First-principles data

Task: estimate the DFT-LDA result for Ba2In5Al3 (space group P-4m2) (remark: doubtful).
Answer: density of states within about 0.2 eV of the Fermi level 0.300 states/eV per atom